{"formula": "CdS (cadmium monosulfide)", "sg": "R3m, No. 160", "case": "(11-20) surface plane, 10.3-Å-thick slab", "xc": "HSE12s", "valence band maximum below the vacuum level [eV]": 6.70, "lab value": "CdS (phase not stated): ionisation energy 7.26 eV (photothreshold)"}
{"formula": "Ba2Ir3O8(110) slab", "sg": "C2/m, No. 12", "case": "11.1-Å-thick slab", "xc": "DFT-r2SCAN", "valence band maximum below the vacuum level [eV]": 3.47}
{"formula": "AlB2PAs2(100) slab", "sg": "Imm2, No. 44", "case": "7.0-Å-thick slab", "xc": "DFT-PBEsol", "valence band maximum below the vacuum level [eV]": 5.44}
{"formula": "PdSeO3 (palladium(II) selenite)", "case": "neutral Se vacancy in a sheet, simulation box of 40 atoms", "xc": "r²SCAN+rVV10", "remark": "doubtful", "valence band maximum below the vacuum level [eV]": 5.34}
{"formula": "TlTaF6(11-20) slab", "sg": "R-3m, No. 166", "case": "3.9-Å-thick slab", "xc": "DFT-r2SCAN", "valence band maximum below the vacuum level [eV]": 8.98}
{"formula": "HfS2 (hafnium(IV) sulfide)", "sg": "R-3m, No. 166", "case": "isolated sheet, 1 layer thick", "xc": "rVV10", "valence band maximum below the vacuum level [eV]": 6.53}
{"formula": "KAuS3", "sg": "C2/c", "case": "(001) surface, 3.4 Å film", "xc": "DFT-HSE06", "valence band maximum below the vacuum level [eV]": 5.50}
{"formula": "CsAlCl4 (caesium tetrachloroaluminate)", "sg": "Pnma, No. 62", "case": "(100) surface plane, 5.8-Å-thick slab", "xc": "DFT-PBEsol", "valence band maximum below the vacuum level [eV]": 7.50}
{"formula": "CsAuH3", "sg": "I4/mmm", "case": "(100) surface, 6.2 Å film", "xc": "DFT-PBEsol", "valence band maximum below the vacuum level [eV]": 4.85}
{"formula": "ordered Mg0.5Cd0.5S0.5Se0.5(010) slab", "sg": "Cm, No. 8", "case": "6.3-Å-thick slab", "xc": "DFT (LDA)", "valence band maximum below the vacuum level [eV]": 6.12}
{"formula": "Ba3IrC3N3(0001) slab", "sg": "P63/m, No. 176", "case": "11.4-Å-thick slab", "xc": "DFT-PBEsol", "valence band maximum below the vacuum level [eV]": 2.06}
{"formula": "Sn2TeS6", "sg": "P-31m", "case": "sheet, 1 layer", "xc": "TM", "valence band maximum below the vacuum level [eV]": 6.09}
{"formula": "SrRuFeO6(11-20) slab", "sg": "P312, No. 149", "case": "10.1-Å-thick slab", "xc": "DFT-HSE06", "valence band maximum below the vacuum level [eV]": 7.04}
{"formula": "Y3PSb2(100) slab", "sg": "I4/mmm, No. 139", "case": "4.2-Å-thick slab", "xc": "DFT (LDA)", "valence band maximum below the vacuum level [eV]": 4.34}
{"formula": "Ga2PBi(110) slab", "sg": "I-42d, No. 122", "case": "8.3-Å-thick slab", "xc": "DFT-r2SCAN", "valence band maximum below the vacuum level [eV]": 4.78}
{"formula": "ordered InTe0.25Se0.375S0.375", "sg": "Cm, No. 8", "case": "isolated sheet, 2 monolayers", "xc": "r²SCAN+D3(BJ)", "remark": "doubtful", "valence band maximum below the vacuum level [eV]": 5.53}
{"formula": "SrS3 (strontium trisulfide)", "sg": "Aea2, No. 41", "case": "(100) surface plane, 13.5-Å-thick slab", "xc": "MS-B86bl", "remark": "doubtful: this method may have relaxed the cell to another structure than the given one", "valence band maximum below the vacuum level [eV]": 4.79}
{"formula": "stannite Cu2HgGeTe4(100) slab", "case": "15.3-Å-thick slab", "xc": "DFT-HSE06", "valence band maximum below the vacuum level [eV]": 4.92}
{"formula": "MgPb3SnS5", "sg": "R3m", "case": "(11-20) surface, 8.1 Å film", "xc": "HSEsol", "remark": "doubtful: the cells may differ in a second way, such as a distortion that only some of them made, so their differences needn't come from the stated change", "valence band maximum below the vacuum level [eV]": 5.06}
{"formula": "Sb2SSeTe", "case": "isolated sheet", "xc": "SCAN+rVV10", "remark": "doubtful", "valence band maximum below the vacuum level [eV]": 5.70}
{"formula": "GaAl3N2P2", "sg": "P3m1", "case": "(11-20) surface, 7.0 Å film", "xc": "DFT-r2SCAN", "valence band maximum below the vacuum level [eV]": 5.52}
{"formula": "K2Pd3Te4(001) slab", "sg": "Fmmm, No. 69", "case": "6.7-Å-thick slab", "xc": "DFT-r2SCAN", "valence band maximum below the vacuum level [eV]": 3.63}
{"formula": "Sr2VN3(001) slab", "sg": "C2/c, No. 15", "case": "18.3-Å-thick slab", "xc": "rMS-RPBEl", "valence band maximum below the vacuum level [eV]": 3.64}
{"formula": "InAlAsSb", "sg": "R3m", "case": "(11-20) surface, 4.3 Å film", "xc": "DFT (LDA)", "valence band maximum below the vacuum level [eV]": 5.32}